Calculated properties

Compound; Space group; System; Method; Remark; Result
Si0.5Ge0.5(100) 2×1 with a single H bonded to each dimer atom; -; etch step (*Ge)(*GeH)(*Si)SiH + F2(g) → (*Ge)(*Si)SiHF + *GeHF (F2 breaking the Si-Ge dimer bond), at a site where one Si atom starts bonded to H at 1.49, Si at 2.36, Ge at 2.40, Ge at 2.45 Å, 1.22 nm² cell; rev-vdW-DF2//r²SCAN+rVV10; "not checked against measurements; one random arrangement of the alloy"; "reaction energy (from the separated reactants to the product) -6.79 eV; reaction energy (from the separated reactants to the product, at the best site found) -6.88 eV"
amorphous In-Ga-Zn oxide (In:Ga:Zn = 1:3:6); -; "O atom (bonded to 2 In and 1 Zn; 3.96 Å from the defect) at an O vacancy holding two H (charge +2; as one H on metal and a hydroxyl; the missing O was bonded to 1 In, 1 Ga and 1 Zn; nearest metals Ga at 2.1 Å, Zn at 2.5 Å, In at 2.7 Å, Zn at 3.3 Å and Ga at 3.5 Å)"; HSE06 on r²SCAN geometries; "such values missed their lab check; a learned potential made the glass"; quadrupole coupling C_Q of ¹⁷O 5.17 MHz
p(2×1)-O/Mo(110) (0.5 ML, threefold hollow); -; C atom (bonded to 3 H and Ga, and to Mo of the surface) of intact adsorbed GaMe3, coverage 0.89 per nm²; r²SCAN+rVV10; at best metastable, as a reacted form is lower; "shortest bond length C-H 1.09 Å; longest bond length C-H 1.13 Å; bond length C-Ga 2.14 Å; bond length C-Mo (to the surface) 2.43 Å; height above the adsorbate-free surface's top heavy atom 1.4 Å"
gas-phase ion-pair formation e⁻ + CrCp → Cr⁺ + Cp⁻ + e⁻; -; -; B2GP-PLYP-D3(BJ)//ωB97X-D3(BJ); not checked against measurements; thermochemical threshold energy at 0 K 7.45 eV
amorphous In-Ga oxide (In:Ga = 1:1); -; "O atom (bonded to 1 In and 2 Ga; to 2 In and 2 Ga without the defect; 1.88 Å from the defect) at interstitial H (charge -1; as a hydroxyl; nearest metals In at 2.4 Å, In at 2.5 Å, Ga at 2.8 Å, In at 2.9 Å and In at 3.0 Å)"; r2SCAN; "not checked against measurements; a learned potential made the glass; it may ionize in a larger cell; metals trap two of the electrons, and in HSE06 such forms are almost never as stable as charge +1; includes a lasting rearrangement of the glass; without the cell's charged background, about 0.2 eV higher per unit of positive charge; with the core hole its sign may differ"; "initial-state O 1s binding-energy shift (relative to its element's mean in the defect-free film) -0.16 eV; initial-state O 1s binding-energy shift (relative to the same atom without the defect) -0.30 eV"
AlN (aluminum nitride); P63mc, hexagonal; wurtzite structure, in shear on (11-22) along [-1-123], other stresses relaxed; RPBE; -; "true shear stress (at 21% shear strain) 19.3 GPa; true shear stress (at 24.5% shear strain) 19.7 GPa; true shear stress (at 26.2% shear strain) 19.5 GPa; true shear stress (at 28% shear strain) 18.9 GPa"
gaseous AlCl2(OPh); -; name: dichloro(phenoxo)aluminium; ωB97M-V//ωB97X-D3(BJ); -; change in the cation's energy on relaxing from the neutral's geometry -0.36 eV
the gas-phase dissociation MoO(NMe2) → MoO + NMe2; -; -; r²SCAN-D4//ωB97X-D3(BJ); not checked against measurements; bond dissociation energy at 0 K 3.50 eV
In in place of one Al atom 2.8 Å below the Al-terminated RuAl(100) surface; -; -; r²SCAN+rVV10 on rescaled rev-vdW-DF2 geometries; the same calculation in rev-vdW-DF2 missed its lab check on pure metals; "substitution energy (In taken from gaseous InH3 minus 3/2 H2, Al returned to solid Al) -0.05 eV; segregation energy (from the like site 5.8 Å deep, negative if this site is favored) -0.10 eV"
aqueous cleavage of the Si-H bond of Si(SiH3)(CH3)(OH)-H (a cluster model of silicon with carbon) by HF; -; 3 further explicit waters, etchant at 1 mol/L, associative path; r²SCAN-D4/SMD//B3LYP-D4; "this method missed its lab check; in ωB97M-V/SMD it lies below a neighboring minimum, so is no barrier from that side"; Gibbs energy of the first transition state relative to the separated reactants (Si-F forms and 2 H transfers, 25 °C) 61.1 kJ/mol
second reaction intermediate of Si–N bond cleavage by H2O, assisted by HF, in the SiF3-NHSiH3 cluster model of silicon nitride in water; -; "3 further explicit waters, etchant at 1 mol/L, associative path; at this point: adduct"; B3LYP-D4/C-PCM; -; "Si-N distance (bond to the leaving group) 1.958 Å; Si-O distance (new bond) 1.645 Å; angle between the new bond and the bond to the leaving group 88 degrees"
anatase titanium dioxide; -; lithium interstitial defect; HSE06; "a lower state may be missing; this method missed its lab check"; "highest stable charge 1 e; lowest stable charge 0.00 e"
In-Ga-Zn oxide (amorphous, 1:3:2 metal atomic ratio); -; "Zn atom (bonded to 4 O; 3.35 Å from the defect) at an O vacancy holding one H (charge +1; as H on metal; the missing O was bonded to 3 Ga; nearest metals Ga at 1.7 Å, Ga at 1.9 Å, Ga at 2.0 Å, Zn at 3.5 Å and Zn at 3.5 Å)"; r2SCAN; "not checked against measurements; a learned potential made the glass; without the cell's charged background, about 0.2 eV higher per unit of positive charge; with the core hole its sign may differ"; "initial-state Zn 1s binding-energy shift (relative to its element's mean in the defect-free film) -0.13 eV; initial-state Zn 1s binding-energy shift (relative to the same atom without the defect) 0.11 eV"
gas-phase dissociative electron attachment e⁻ + BH(NEtMe) → BH⁻ + NEtMe; -; -; PBE0-D3(BJ)//ωB97X-D3(BJ); not checked against measurements; thermochemical threshold energy at 0 K 4.47 eV
F + Zr system (two neutral atoms in free space); -; lowest electronic state found, positive if the Zr end is positive; scalar-relativistic r²SCAN; -; "dipole moment (0.15 Å apart) -1.19 D; dipole moment (0.2 Å apart) 0.09 D; dipole moment (0.25 Å apart) 0.41 D; dipole moment (0.3 Å apart) 2.69 D; dipole moment (0.35 Å apart) 3.03 D; dipole moment (0.4 Å apart) 3.20 D"
cleavage of the Si–O bond by HCl in water for the Si(OSiH3)(OH)2-OSiH3 cluster model of SiO2; -; 3 further explicit waters, etchant at 1 mol/L, its parts already together, associative path; ωB97M-V/SMD//B3LYP-D4; this method missed its lab check; "electronic energy of the reactant complex relative to the separated reactants -48.4 kJ/mol; electronic energy of the first transition state relative to the separated reactants (Si-Cl forms and 2 H transfers) 20.0 kJ/mol; electronic energy of the intermediate relative to the separated reactants (adduct) 18.3 kJ/mol; electronic energy of the second transition state relative to the separated reactants (Si-O breaks) 23.6 kJ/mol; electronic energy of the product complex relative to the separated reactants 2.1 kJ/mol"
pristine (001) facet of C54-type TiSi2; -; "surface Ti atom (bonded to 7 Si, and to N of the adsorbate; 0.2 Å above the adsorbate-free surface's top heavy atom) beside intact adsorbed SiMe3(NMe2), coverage 0.64 per nm²"; RPBE ΔSCF on r²SCAN+rVV10 geometries; "its lab check passed, but had no case like this; the thin slab distorts; the surface is metastable, as it has a lower form; its calibration, in a metal, may not carry over; a bond of the surface opens"; core-level Ti 2p3/2 binding energy (from the Fermi level, calibrated to one measured line) 454.11 eV
cleavage of the Ge–Ge bond in the Ge cluster model GeH2F-GeH3 by aqueous OH⁻; -; 3 further explicit waters, etchant at 1 mol/L, associative path; ωB97M-V/SMD//B3LYP-D4; "this method missed its lab check; no saddle was found, so a constrained structure stands in for it; in ωB97M-V/SMD it lies below a neighboring minimum, so is no barrier from that side"; Gibbs energy of the first transition state relative to the separated reactants (Ge-O forms, 25 °C) 30.2 kJ/mol
EtOH adsorbed on bare rutile SnO2(110); -; coverage 0.78 per nm², intact; HSE06-D3//r²SCAN+rVV10; depends on the slab's thickness; adsorption energy (negative if bound) -1.96 eV
gas-phase reaction SiF3(hfac) → SiF3 + hfac; -; hfac: hexafluoroacetylacetonato; a collision-limit estimate on r²SCAN-D4//PBE0-D3(BJ); not checked against measurements; "log10 of an upper bound on the high-pressure rate constant in s⁻¹ (200 °C) -27.1; log10 of an upper bound on the high-pressure rate constant in s⁻¹ (300 °C) -18.7; log10 of an upper bound on the high-pressure rate constant in s⁻¹ (400 °C) -12.8"
Ce-alloyed polar Pca2₁ ZrO2 with Ce on 3.12% of cation sites; -; stress-free, one quasi-random Zr31CeO64 cell, single domain, axis 1 the long one and 3 along the polarization as counted from fluorite; HSE06; not checked against measurements; "elastic constant C11 347 GPa; elastic constant C22 402 GPa; elastic constant C33 394 GPa; elastic constant C23 132 GPa; elastic constant C13 101 GPa; elastic constant C12 135 GPa"
clean Si(100)-p(2×2) surface with asymmetric dimers; -; "surface Si atom (bonded to 3 Si, and to N of the adsorbate; 0.4 Å below the adsorbate-free surface's top heavy atom) beside intact adsorbed HNEtMe, coverage 0.85 per nm²"; r²SCAN+rVV10; -; "shortest bond length Si-Si 2.36 Å; longest bond length Si-Si 2.41 Å; bond length Si-N (to the adsorbate) 1.94 Å"
elementary step CCO* + * → C2* + O* on Pt(111); -; -; r²SCAN+rVV10//rev-vdW-DF2; not checked against measurements; reaction energy (each species adsorbed separately) 2.06 eV
4H-silicon carbide; -; defect pair of a carbon interstitial and an oxygen interstitial defect, 4H polytype, charge 0, on the C site with 4 Si at 1.88 to 1.90 Å, atom: C with 2 C at 1.52 to 1.53 Å and 2 Si at 1.72 to 2.01 Å, part of the defect; PBEsol ΔSCF on r²SCAN geometries; such values missed their lab check; core-level C 1s binding-energy shift (relative to the mean over C's sites in the perfect crystal) -0.29 eV